{"formula": "amorphous phase of In-Ga-Zn-O with 1:1:4 cation stoichiometry", "case": "84 O atoms, melt-quench model no. 6, without defects", "xc": "LAK on r²SCAN geometries", "remark": "such values missed their lab check; a learned potential made the glass", "mean absolute ¹⁷O quadrupolar coupling constant C_Q over all sites [MHz]": 2.84, "¹⁷O QCC C_Q (mean magnitude over the 25 oxygen atoms coordinated to 3 metal centers) [MHz]": 4.12, "¹⁷O QCC C_Q (mean magnitude over the 59 oxygen atoms coordinated to 4 metal centers) [MHz]": 2.29}
{"formula": "indium zinc oxide (amorphous, 1 In per 2 Zn)", "case": "84 O atoms, melt-quench model no. 7, without defects", "xc": "LAK on r²SCAN geometries", "remark": "such values missed their lab check; a learned potential made the glass", "mean absolute ¹⁷O quadrupolar coupling constant C_Q over all sites [MHz]": 2.34, "¹⁷O QCC C_Q (mean magnitude over the 7 oxygen atoms coordinated to 3 metal centers) [MHz]": 3.82, "¹⁷O QCC C_Q (mean magnitude over the 70 oxygen atoms coordinated to 4 metal centers) [MHz]": 2.22, "¹⁷O QCC C_Q (mean magnitude over the 7 oxygen atoms coordinated to 5 metal centers) [MHz]": 2.01}
{"formula": "amorphous phase of In-Ga-Zn-O with 1:3:2 cation stoichiometry", "case": "96 O atoms, melt-quench model no. 6, without defects", "xc": "LAK on r²SCAN geometries", "remark": "such values missed their lab check; a learned potential made the glass", "mean absolute ¹⁷O quadrupolar coupling constant C_Q over all sites [MHz]": 3.88, "¹⁷O QCC C_Q (mean magnitude over the 59 oxygen atoms coordinated to 3 metal centers) [MHz]": 4.58, "¹⁷O QCC C_Q (mean magnitude over the 37 oxygen atoms coordinated to 4 metal centers) [MHz]": 2.76}